{"formula": "ScAl", "sg": "Pm-3m", "case": "Mo on Al's site", "xc": "DFT-r2SCAN", "remark": "not checked against measurements", "solution energy (against bulk Mo and bulk Al) [eV]": 0.04}
{"formula": "AlMo3", "sg": "Pm-3n", "case": "point defect Ti_Mo", "xc": "RPBE on r2SCAN geometries", "remark": "not checked against measurements", "solution energy (against bulk Ti and bulk Mo) [eV]": -0.36}
{"formula": "bismuth interstitial in amorphous Ni60Nb40", "case": "atom relaxed after insertion at the largest voids, unweighted mean over sites", "xc": "DFT-r2SCAN", "remark": "not checked against measurements; a learned potential made the glass", "solution energy (against bulk Bi) [eV]": 2.02}
{"formula": "N3Nb4", "sg": "I4/mmm", "case": "point defect Y_Nb, most stable of the symmetry-inequivalent sites", "xc": "DFT-r2SCAN", "remark": "not checked against measurements", "solution energy (against bulk Y and bulk Nb) [eV]": -0.50}
{"formula": "cobalt interstitial in amorphous Ge2As3Se5", "case": "+1 charge state, Fermi level at the middle of the gap, averaged over supercells using the most stable site in each", "xc": "PBEsol on r2SCAN geometries", "remark": "not checked against measurements; a learned potential made the glass; the guest binds to a flaw of the glass in some cells", "solution energy (against bulk Co) [eV]": 0.47, "solution energy (against a free Co atom) [eV]": -5.35}
{"formula": "RhSi", "sg": "Pnma", "case": "Ca on Rh's site, rich limits set by the pure elements or spontaneous vacancies, ignoring other compounds", "xc": "PBEsol on r2SCAN geometries", "remark": "not checked against measurements", "solution energy (Rh-rich, Ca from bulk Ca) [eV]": 3.44, "solution energy (Si-rich, Ca from bulk Ca) [eV]": 1.67}
{"formula": "an extra Ir atom in amorphous SiO2 of low density", "case": "charge +2, Fermi level at mid-gap, mean over cells' lowest sites", "xc": "HSE06 on r2SCAN geometries", "remark": "not checked against measurements; the glass is a bond-switching model", "solution energy (against a free Ir atom) [eV]": 0.69}
{"formula": "niobium subnitride", "sg": "P-31m", "case": "point defect Ta_Nb", "xc": "PBEsol on r2SCAN geometries", "remark": "not checked against measurements", "solution energy (against bulk Ta and bulk Nb) [eV]": 0.00}
{"formula": "an extra Y atom in amorphous Ru46W28N26", "case": "relaxed from the largest voids, mean over sites", "xc": "DFT-r2SCAN", "remark": "not checked against measurements; a learned potential made the glass; the glass settled further at some sites; an estimate, as the glass settled further at some sites", "solution energy (against bulk Y) [eV]": -2.03}
{"formula": "MoP", "sg": "P-6m2", "case": "Be on Mo's site", "xc": "PBEsol on r2SCAN geometries", "remark": "not checked against measurements", "solution energy (against bulk Be and bulk Mo) [eV]": 2.78}
{"formula": "PtAl2", "sg": "Fm-3m", "case": "K on Al's site", "xc": "PBEsol on r2SCAN geometries", "remark": "not checked against measurements", "solution energy (against bulk K and bulk Al) [eV]": 3.73}
{"formula": "ZrSi2", "sg": "Cmcm", "case": "Pt on Zr's site, rich limits set by the pure elements or spontaneous vacancies, ignoring other compounds", "xc": "PBEsol on r2SCAN geometries", "remark": "not checked against measurements", "solution energy (Zr-rich, Pt from bulk Pt) [eV]": 2.64, "solution energy (Si-rich, Pt from bulk Pt) [eV]": 0.36}
{"formula": "Ta2AlC", "sg": "P63/mmc", "case": "La on Al's site", "xc": "optB86b-vdW on r2SCAN geometries", "remark": "not checked against measurements", "solution energy (against bulk La and bulk Al) [eV]": 3.25}
{"formula": "ruthenium interstitial in amorphous Sc2O3", "case": "+2 charge state, Fermi level at the middle of the gap, averaged over supercells using the most stable site in each", "xc": "HSE06 on r2SCAN geometries", "remark": "not checked against measurements; a learned potential made the glass; the glass settled further in some cells", "solution energy (against a free Ru atom) [eV]": -3.28}
{"formula": "niobium trialuminide", "sg": "I4/mmm", "case": "point defect Fe_Nb, chemical potentials bounded by the elemental phases or spontaneous vacancy formation, competing compounds not considered", "xc": "optB86b-vdW on r2SCAN geometries", "remark": "not checked against measurements", "solution energy (Nb-rich, Fe from bulk Fe) [eV]": 1.43, "solution energy (Al-rich, Fe from bulk Fe) [eV]": -0.25}
{"formula": "titanium diboride", "sg": "P6/mmm", "case": "C at a vacancy trap on the Ti sublattice, C coordinated by 3 B, host B off-site, including the vacancy formation energy, C supplied by CH4 with H2 given off, μ_Ti of elemental Ti", "xc": "r2SCAN+rVV10 on rescaled r2SCAN geometries", "remark": "not checked against measurements", "solution energy (without zero-point energy) [eV]": 9.15, "solution energy (with zero-point energy from r2SCAN) [eV]": 8.60}
{"formula": "zirconium boride", "sg": "P6/mmm", "case": "point defect Ga_B, chemical potentials bounded by the elemental phases or spontaneous vacancy formation, competing compounds not considered", "xc": "DFT-r2SCAN", "remark": "not checked against measurements; may not be converged with the cell's size", "solution energy (Zr-rich, Ga from bulk Ga) [eV]": 1.20, "solution energy (B-rich, Ga from bulk Ga) [eV]": 2.80}
{"formula": "aluminum interstitial in amorphous Ge2As3Se5", "case": "+1 charge state, Fermi level at the middle of the gap, averaged over supercells using the most stable site in each", "xc": "DFT-r2SCAN", "remark": "not checked against measurements; a learned potential made the glass; the guest binds to a flaw of the glass in some cells", "solution energy (against bulk Al) [eV]": -1.02, "solution energy (against a free Al atom) [eV]": -4.61}
{"formula": "niobium disilicide", "sg": "P6222", "case": "point defect Co_i", "xc": "optB86b-vdW on r2SCAN geometries", "remark": "not checked against measurements", "solution energy (against bulk Co) [eV]": 0.92}
{"formula": "amorphous Zr2Al2O7", "case": "one Ar atom, at one cell's lowest site, centred 1.25 Å from the nearest atom of the undisturbed glass, closest contact Ar to Al 2.37 Å", "xc": "r2SCAN on r2SCAN+rVV10 geometries", "remark": "not checked against measurements; a learned potential made the glass; bonds of the glass change", "solution energy (from the free gas, negative if bound) [eV]": 3.14}
{"formula": "one Ag atom inserted into an a-C:H network containing 36% hydrogen", "case": "-1 charge state, Fermi level at the middle of the gap, averaged over supercells using the most stable site in each", "xc": "DD-PBE0 on r2SCAN geometries", "remark": "not checked against measurements; the glass is a bond-switching model; the glass settled further in some cells", "solution energy (against a free Ag atom) [eV]": 0.74}
{"formula": "amorphous TiSi2O6", "case": "one CO2 molecule, at one cell's lowest site, centred 2.98 Å from the nearest atom of the undisturbed glass, closest contact O to Ti 2.88 Å", "xc": "rev-vdW-DF2 on r2SCAN+rVV10 geometries", "remark": "not checked against measurements; a learned potential made the glass; for the intact gas, which may also react with the glass", "solution energy (from the free gas, negative if bound) [eV]": -0.42}
{"formula": "niobium diboride", "sg": "P6/mmm", "case": "point defect Be_Nb", "xc": "RPBE on r2SCAN geometries", "remark": "not checked against measurements", "solution energy (against bulk Be and bulk Nb) [eV]": 2.33}
{"formula": "ditantalum carbide", "sg": "P-3m1", "case": "point defect Rh_Ta", "xc": "DFT-r2SCAN", "remark": "not checked against measurements", "solution energy (against bulk Rh and bulk Ta) [eV]": 2.02}